DFT results

With r²SCAN, we obtain for PrMg6Si2 (P4/mmm) a ΔE$_{f}$ of -0.25 eV per atom.
Calculations on AgRhTe$_{4}$ (P2$_{1}$/c, No. 14) with r2SCAN+rVV10 yield a density of 7.95 g/cm3, an energy relative to competing phases of 2 meV per atom, an atomisation energy per atom of 3.44 eV per atom and a DOS at E$_{F}$ of 0.29 per eV per atom.
Calculations on Cd$_{2}$P$_{2}$Se$_{6}$ (R$\bar{3}$, No. 148) with HSE06+D3 yield a calculated E$_{g}$^dir of 2.53 eV, a calculated E$_{gap}$ with SO coupling of 2.28 eV, a density of 5.39 g/cm3 and an energy relative to competing phases of -93 meV per atom. Experimentally, Cd2P2Se6 (R-3) has a band gap of 2.28 eV (rhombohedral) and a density of 5.12 g/cm³ (rhombohedral, experimental density).
With r2SCAN+U, we obtain for CaV$_{3}$O$_{8}$ (P2$_{1}$/m, No. 11) an incompressibility of 54 GPa.
With r2SCAN+rVV10, we obtain for Cd11Zn4NbTe16 (Fmm2) (remark: the magnetic order is undecided) a magnetic moment of 0.09 Bohr magnetons per atom.
With r²SCAN, we obtain for LuNi2Ge2 (I4/mmm) a modulus of rigidity of 51 GPa and a Young's modulus (Y) of 135 GPa.
Calculations on Ba$_{2}$BiInS$_{5}$ (Cmc2$_{1}$, No. 36) with r2SCAN+rVV10 yield a donor level depth E$_{C}$ − E$_{D}$ (hydrogenic model) of 13.8 meV, a donor Bohr radius of 24.7 Å and an ε$_{static}$ (point-charge screening) of 21.3.
With r²SCAN, we obtain for LaCu$_{4}$Al$_{6}$ (P$\bar{6}$m2, No. 187) a modulus of rigidity of 66 GPa and a Young's modulus (Y) of 164 GPa.
Calculations on Zr$_{2}$Rh$_{3}$Pd$_{3}$ (Pmmm, No. 47) with r²SCAN yield a ΔE$_{f}$ of -0.76 eV per atom.
Calculations on ScCoAl (Cmcm, No. 63) with r²SCAN yield an average volume per atom of 15.5 Å³ per atom.
With r²SCAN, we obtain for Ni2AuSn4 (R-3m) a Wulff shape elongation of 1.14, a flatness of the equilibrium crystal shape of 1, a percentage of total facet area from the dominant form in the equilibrium morphology of 34 %, an average surface energy of the equilibrium crystal shape of 0.889 J/m2, a 5 nm particle formation energy of -0.042 eV per atom and a Wadell sphericity of the Wulff polyhedron of 0.95.
With r²SCAN, we obtain for TlCrTe$_{2}$ (P$\bar{3}$m1, No. 164) a density of 7.30 g/cm3, an energy relative to competing phases of -17 meV per atom, an atomisation energy per atom of 2.97 eV per atom and a DOS at E$_{F}$ of 0.23 per eV per atom.